isolated slab with 6 metal-atom layers built from bulk antipolar Pbca ZrO2 in the (100) orientation, +3% biaxially strained bare slab, indexed to a 10.1 × 5.3 × 5.1 Å cell by one-shot HSE06 on r²SCAN+rVV10 orbitals and geometries (remark: not checked against measurements; it may have no barrier to the lower form; only metastable; the k-mesh can miss a band edge) -> mean IE of the two faces 8.16 eV, average electron affinity (EA) of the top and bottom surfaces 3.19 eV, calculated energy band gap (counting any surface states) 4.97 eV